crystal & system & functional & remark & result \\
\hline
amorphous SiO2 with 4.1 OH per nm² & etch step (*O)SiF3 + CHF3(g) → *OCHF2 + SiF4(g) (CHF3 breaking the last Si-O back bond; once the site has reacted with 2 HF), at the Si that starts bonded to F at 1.56, F at 1.57, F at 1.57 and O at 1.60 Å, whose 1.60 Å bond breaks, 1.45 nm² cell & rev-vdW-DF2//r2SCAN+rVV10 & not checked against measurements; one patch of a glass that a learned potential made; one site of one small amorphous model; the surface is metastable, as it has a lower form & adsorption energy before reaction (negative if bound) -0.26 eV; reaction energy (from the separated reactants to the separated products) 0.17 eV; reaction energy (from the separated reactants to the separated products, at the best site found) -0.14 eV; reaction energy (from the separated reactants to the adsorbed products, before desorption) -0.07 eV \\
hydrogen-passivated germanium (111) surface & reaction GeCl2(g) + H* → GeHCl2* (insertion in a surface bond) at a surface Ge atom, 1.25 nm² surface cell & RPBE//r2SCAN+rVV10 & not checked against measurements & adsorption energy before reaction (negative if bound) 0.04 eV; reaction energy (from the separated reactants to the product) -0.23 eV \\